{"formula": "hexagonal Zr3InN2", "sg": "P63/mmc", "case": "C_N center, 1 in every 12 substituted", "xc": "DFT (PBEsol)", "density of states within about 0.4 eV of the Fermi level [states/eV per atom]": 0.467}
{"formula": "tetragonal Fe5Ni4", "sg": "I4/mmm", "xc": "DFT (r2SCAN)", "density of states within about 0.4 eV of the Fermi level [states/eV per atom]": 0.651, "spin polarisation near the Fermi level [%]": -59.22, "largest spin moment on one atom [μB]": 3.026}